Calculated properties

Measurements on unstrained PbS (rocksalt, Fm-3m) find a smallest direct gap of 0.41 eV (300 K). We ran PBE+SOC on galena (PbS) (Fm-3m) (+3% biaxial strain in the (001) plane, other dimensions held) and found that its calculated smallest direct gap is 0.381 eV.